Calculated properties

HSE run on HfPd2Cu(1 1 0) (P4/mmm), 7.1 Å film (remark: doubtful: it includes the strain energy of another functional's geometry) finished: surface energy = 1.51 J/m2
GGA-PBEsol run on Nb4SnSe8(0 0 1) (F-43m), 10.5 Å film finished: surface energy = 0.33 J/m2
DFT-LDA run on MnPdNiGa(1 0 0) (I-4m2), 9.5 Å film (remark: doubtful: it includes the strain energy of another functional's geometry) finished: surface energy = 2.05 J/m2
HSE03 run on Ca2In2Bi3(1 1 0) (C2/m), 8.7 Å film (remark: doubtful: it includes the strain energy of another functional's geometry) finished: surface energy = 0.45 J/m2
r²SCAN run on Nb4GaC2P(11-20) (P-6m2), 4.8 Å film finished: surface energy = 2.45 J/m2
SevenNet-l3i5+D3(BJ) (machine-learned potential) run on Sc6AlN7 (C2/m), (100) surface, 9.8 Å film finished: surface energy = 2.18 J/m2
DFT-LDA run on BaZnOS(11-20) (P3m1), 8.0 Å film (remark: doubtful: it includes the strain energy of another functional's geometry) finished: surface energy = 0.59 J/m2
r²SCAN run on ordered InTe0.4Se0.2S0.4(11-20) (R-3m), 8.3 Å film finished: surface energy = 0.21 J/m2
SevenNet-l3i5 (machine-learned potential) run on Sr2AgZn(1 1 0) (P4/mmm), 5.4 Å film finished: surface energy = 0.25 J/m2
GGA-PBEsol run on ordered Sn0.5Ge0.5Se0.5Te0.5(0 1 0) (R3m), 10.4 Å film finished: surface energy = 0.39 J/m2
r²SCAN run on Ti5RhCo4(1 1 0) (P4/mmm), 8.3 Å film (remark: doubtful: it includes the strain energy of another functional's geometry) finished: surface energy = 2.11 J/m2
MEAM (force field) run on Ag4Cu (P4/nmm), (100) surface, 7.1 Å film finished: surface energy = 0.99 J/m2
r²SCAN run on PdTl2(1 0 1) (I4/mcm), 10.9 Å film finished: surface energy = 0.53 J/m2
HSE run on Fr2NaFeCl6 (Fm-3m), (110) surface, 14.6 Å film finished: surface energy = 0.19 J/m2
r²SCAN run on SrRuIrGa2(1 0 0) (I-4m2), 8.5 Å film finished: surface energy = 1.53 J/m2
GGA-PBEsol run on NaMgSb(1 0 0) (P4/nmm), 11.5 Å film finished: surface energy = 0.54 J/m2
GGA-PBEsol run on Ni3S2 (R32), (0001) surface, 4.7 Å film finished: surface energy = 1.54 J/m2
SCAN+rVV10 run on Pd2Au2Ag3(1 1 0) (C2/m), 11.0 Å film (remark: doubtful: it includes the strain energy of another functional's geometry) finished: surface energy = 1.68 J/m2
sX-LDA run on CsHSe(11-20) (R3m), 16.8 Å film (remark: doubtful: it includes the strain energy of another functional's geometry) finished: surface energy = 0.20 J/m2
HISS+SOC run on Ba2Sr3Ca4 (C2/m), (001) surface, 8.6 Å film (remark: doubtful: it includes the strain energy of another functional's geometry) finished: surface energy = 0.38 J/m2
GGA-PBEsol run on MoMn2B4(1 0 0) (Immm), 7.5 Å film finished: surface energy = 3.46 J/m2
WC run on Ir2ZnAl(1 1 0) (Fm-3m), 12.7 Å film (remark: doubtful: it includes the strain energy of another functional's geometry) finished: surface energy = 2.34 J/m2
PET-MAD-S 1.6 (machine-learned potential) run on NaMg2AlSe4(1 0 0) (I-42m), 9.4 Å film finished: surface energy = 0.69 J/m2
GGA-PBEsol run on RuNi2Cu(11-20) (P-6m2), 5.1 Å film finished: surface energy = 2.71 J/m2